orthorhombic BaVN3 [Cmcm] was studied in PBEsol+DMFT, where its highest long-lived on-site d-electron moment in the paramagnetic (PM) phase equals 0.033 Bohr magnetons and its largest instantaneous d-shell magnetic moment equals 1.630 Bohr magnetons. Y4Si3GeO14 [Pm] was studied in DFT-PBEsol, where its computed VBM–CBM gap equals 4.55 eV. Within DFT-PBEsol, monoclinic MgCd2STe2 [Cm] (remark: without LO-TO splitting) is found to have an ω_max(Γ) of 336 cm-1. trigonal CaCo2O6 [P-31m] (+2.25% uniaxial strain along [11-20]) was studied in HSE12s, where its magnetic moment per atom equals 0.44 μ_B/atom. tetragonal NbRuAl2 [P4/mmm] was studied in DFT-PBEsol, where its direction-averaged resistivity scaling figure of merit (ρ0λ) equals 9.187 10⁻¹⁶ Ω m², its bulk resistivity × MFP, basal plane equals 8.873 10⁻¹⁶ Ω m², its ρλ along the c-axis equals 9.887 10⁻¹⁶ Ω m², its isotropic Poisson ratio (VRH) equals 0.266, its longitudinal sound speed in the polycrystalline material equals 6.667 km/s and its transverse acoustic velocity vT in polycrystalline form equals 3.766 km/s. tetragonal SrBe2PAs [I4mm] was studied in SevenNet-0 (machine-learned potential), where its C44 equals 22.15 GPa, its isotropic Poisson ratio (VRH) equals 0.338, its longitudinal sound speed in the polycrystalline material equals 4.973 km/s, its transverse acoustic velocity vT in polycrystalline form equals 2.462 km/s and its ΘD (elastic) equals 316.8 K. Within rev-vdW-DF2, orthorhombic Mg2LaYZn4In2 [C222] is found to have an average volume per atom of 21.6 Å³/atom. Within BLYP, tetragonal BaYF5 [P4/mmm] (-0.75% biaxial strain in the (001) plane) is found to have an E(ε) − E(0) of 0.964 meV atom⁻¹ and an average of the two in-plane principal stresses (tension taken as positive) of -1.402 GPa. L12 Pt3Al (-1.5% uniaxial strain along [111]) was studied in DFT-PBEsol, where its min. optical phonon freq. at Γ (imag. as negative) equals 100.8 cm-1. B1 YN (+2.4% shear strain between [001] and [110]) was studied in DFT-HSE06, where its min. optical phonon freq. at Γ (imag. as negative) equals 199.2 cm-1. Within DFT-r2SCAN, monoclinic BaGeAs2O8 [C2/m] (-1% biaxial strain in the (001) plane) is found to have an average volume per atom of 13.8 Å³/atom. Within PET-MAD-S 1.6 (machine-learned potential), In5Cu [P-3m1] is found to have an average volume per atom of 23.2 Å³/atom.